formula & space group & case & functional & cell volume per atom [Å3/atom] \\
\hline
Mg$_2$HfZrN$_4$ & P2/m & +1% biaxial strain parallel to (001) & HSE & 11.5 \\